* Rh₅Al in Cmmm, In incorporated on the Al sublattice, site fraction 1/6: r²SCAN+rVV10+SOC density of states within about 0.4 eV of the Fermi level 1.092 states/eV per atom
* Sc₄Bi₂O in I4/mmm, (100) face, slab thickness = 10.7 Å: PBEsol work function 3.34 eV
* Sr₃CaSn₂O₈ in Amm2: WC (remark: doubtful) hole mass (harmonic mean over directions) 1.305 m_e
* SrAg₅ in F4̄3m, neutral O interstitial defect, cell size N_atoms = 24: HSE12 density of states within about 0.4 eV of the Fermi level 0.250 states/eV per atom
* Ag2Al2STe3 in C2, Br substituting for S, 1 in 4: r²SCAN lattice constant a 13.34 Å, lattice constant b 6.270 Å, lattice constant c 6.232 Å, mean distance from the doped site to its 4 nearest neighbours 2.796 Å, change in volume per atom 2.615 %
* Ba₂Rh₂Zn in R3̄m: MACE-MPA-0 (machine-learned potential) shear modulus (Hill average) 10.65 GPa, Young's modulus (Hill average) 27.65 GPa, elastic constant C11 86.12 GPa, elastic constant C12 31.98 GPa, elastic constant C13 -0.72 GPa, elastic constant C33 24.61 GPa
* InGaAs2 in Cmmm: r²SCAN energy of mixing from InAs and GaAs in the P42/mnm structure 14.84 meV/atom
* Hf3PTe3 in P21/m, neutral Te interstitial, 28-atom cell, from the pure elements: r²SCAN+SOC (remark: doubtful: it includes the strain energy of another functional's geometry) formation energy 3.52 eV